Calculated properties

Sn₁₈Pb₈NaHTe₂₇ (space group Cm), no spin by DFT-r2SCAN => computed minimum direct band gap 0.60 eV
MgAgKTe₂ (space group I4̄m2) by DFT-HSE06 => computed minimum direct band gap 2.36 eV, computed band gap with SOC 2.04 eV